Computed values

| compound | theory | remark | reaction energy with each species adsorbed separately [eV] |
|---|---|---|---|
| the reaction CH3C(CH)CC(CH2)CH3* + O* → CH3C(CH)CC(CH)CH3* + OH* on Ru(10-11) | optB88-vdW//rev-vdW-DF2 | not checked against measurements | 0.18 |
| elementary step MoOF2* + * → MoF2* + O* on Mo(110) | RPBE//rev-vdW-DF2 | this method puts whole depositions too far uphill | -0.63 |